Calculated properties

[DFT-PBEsol] Zn3SSe2 in I-4m2, +1.6% biaxial strain in the (001) plane: volume per atom = 21.5 A^3/atom
[optB88-vdW] Al5P2As2Bi in R3m, -0.5% biaxial strain in the (0001) plane: volume per atom = 23.8 A^3/atom
[DFT-r2SCAN] HgMgSeTe in R3m: volume per atom = 31.0 A^3/atom
[PET-MAD-S 1.6 (machine-learned potential)] InAgZr2 in P4/mmm: volume per atom = 20.8 A^3/atom
[DFT-r2SCAN] Sc2NbZn in P4/mmm, -1.2% biaxial strain in the (100) plane: volume per atom = 19.2 A^3/atom
[PBEsol+D3(BJ)] ordered MgS0.2Te0.8 in I-4m2: volume per atom = 30.3 A^3/atom
[vdW-DF] SnLa2CaC in P4/mmm: volume per atom = 28.5 A^3/atom
[DFT-HSE06] Nb2TaN3 in P31m: volume per atom = 12.9 A^3/atom